Computed values

With HSE06 on r2SCAN geometries, we obtain for an In atom (bonded to 5 O; 2.72 Å from the defect) at interstitial H (charge +1; as a hydroxyl; nearest metals In at 2.6 Å, In at 2.7 Å, Ga at 3.0 Å, Ga at 3.1 Å and Zn at 3.1 Å) in InGaZnO4 (amorphous, low density, 5.24 g/cm³) (remark: such values missed their lab check, which had only other elements; a learned potential made the glass) a ¹¹⁵In quadrupolar coupling constant C_Q of -302 MHz.